Computed values

Co3Ni4B3 in P6_3mc, No. 186, (0001) surface by DFT (r2SCAN) -> surface energy 2.56 J/m2
Ge2ClF3 in P2_13, No. 198, (211) surface by DFT (r2SCAN) (remark: perhaps lowered by a distortion) -> surface energy 0.13 J/m2
Zr2AgB3 in P-3m1, No. 164, (0001) surface by DFT (r2SCAN) -> surface energy 0.85 J/m2
HfTa2CoB3 in Cmcm, No. 63, (010) surface by DFT (r2SCAN) -> surface energy 3.09 J/m2
Rb3BaNi2Ir2O12 in R3m, (10-10) surface by DFT (r2SCAN) -> surface energy 0.55 J/m2
Ni5O8 in R-3m, No. 166, (01-12) surface by r2SCAN+U (remark: may be polar) -> surface energy 1.28 J/m2
MnRhGa in P3m1, No. 156, (01-12) surface by DFT (r2SCAN) -> surface energy 1.56 J/m2
Li2GaGe in P-3m1, No. 164, (10-11) surface by DFT (PBEsol) -> surface energy 0.55 J/m2
c-Zr3N4, (211) surface by DFT (r2SCAN) (remark: may be polar) -> surface energy 2.08 J/m2
Cs2AuI in Fm-3m, (211) surface by DFT (r2SCAN) -> surface energy 0.17 J/m2
BaSr3Ag4Bi4 in P2/m, No. 10, (001) surface by r2SCAN+rVV10 -> surface energy 0.82 J/m2
ThMnSiN in P4/nmm, No. 129, (103) surface by DFT (r2SCAN) -> surface energy 1.24 J/m2
ZnMnGeO4 in Pnma, No. 62, (100) surface by r2SCAN+U -> surface energy 0.90 J/m2
CuMgCdInSe4 in I-4, No. 82, (101) surface by r2SCAN+rVV10 -> surface energy 0.70 J/m2
WNiBe in Pnma, No. 62, (112) surface, spin polarisation off by DFT (r2SCAN) -> surface energy 3.20 J/m2
Sr4Ca4Ti3Ge5O24 in I41/a, (001) surface by DFT (r2SCAN) -> surface energy 1.23 J/m2
Cr3Ge in P4/mmm, (101) surface by DFT (r2SCAN) -> surface energy 1.56 J/m2
Pb3Os2O8 in P2/m, No. 10, (11-2) surface by DFT (r2SCAN) (remark: perhaps lowered by a distortion) -> surface energy 0.32 J/m2
CsTl3Cd6Te8 in P-3m1, No. 164, (01-11) surface by r2SCAN+rVV10 -> surface energy 0.29 J/m2
Y3SiN4F in P6_3mc, No. 186, (11-20) surface by DFT (r2SCAN) -> surface energy 1.49 J/m2
Ca4Y4Mn2Fe3Zr3O24 in Cc, No. 9, (010) surface by DFT (r2SCAN) -> surface energy 1.27 J/m2
pyrochlore Cd2Ta2O7, (111) surface by DFT (r2SCAN) -> surface energy 1.43 J/m2
Ti2Pd2In in P4/mbm, (111) surface by DFT (r2SCAN) (remark: perhaps lowered by a distortion) -> surface energy 1.61 J/m2
ZnGa2S4 in Fd-3m, (211) surface by DFT (r2SCAN) -> surface energy 0.37 J/m2